Compound, Symmetry, Theory, Result
Ba₆Y₂Al₄O₁₅ (barium yttrium aluminum oxide), "P2/c, No. 13", DFT-r2SCAN, V_zz(Y) 6.71 ×10²¹ V/m²; EFG asymmetry parameter η at the Y site 0.68
MgAu₅Sb (magnesium gold antimonide), "P4/mmm, No. 123", DFT-HSE06, theoretical E_g (with SOC) 0.00 eV